First-principles data

Within HSE06, ZnFeGe2O6 [C2/c] is found to have a calculated least direct gap of 1.42 eV.

molybdenum(V) fluoride [Pbcm] was studied in HSE06, where its calculated least direct gap equals 2.48 eV.

Within HSE06, K2CdO2 [Pbcn] is found to have a calculated least direct gap of 2.78 eV and a calculated band gap with spin-orbit coupling of 2.73 eV.

Within HSE06, CaTiGe2O7 [C2] is found to have a calculated least direct gap of 5.00 eV and a calculated band gap with spin-orbit coupling of 4.94 eV.

Within HSE06, Eu(HF)(BF4)2F [P21/m] is found to have a calculated least direct gap of 4.61 eV.

KNaNdNbO5 [P4/nmm] was studied in HSE06 (remark: 4f levels left out), where its calculated least direct gap equals 4.87 eV.

hydrazinium pentazolate [P21/c] was studied in HSE06, where its calculated least direct gap equals 6.79 eV and its calculated band gap with spin-orbit coupling equals 6.74 eV.

Na2MnS3 [C2/m] was studied in r2SCAN, where its calculated least direct gap equals 1.23 eV.

Ba3Ti2MoO9 [C2/m] was studied in HSE06, where its calculated least direct gap equals 0.78 eV.

Within HSE06, AcH2F [P63/mmc] is found to have a calculated least direct gap of 3.82 eV, a calculated band gap with spin-orbit coupling of 3.32 eV and a calculated least direct gap with spin-orbit coupling of 3.81 eV.

Within HSE06, KLi2SnF8 [P-1] is found to have a calculated least direct gap of 4.33 eV and a calculated band gap with spin-orbit coupling of 4.30 eV.

Within HSE06, CmZnPO [R-3m] is found to have a calculated least direct gap of 1.90 eV and a calculated band gap with spin-orbit coupling of 1.82 eV.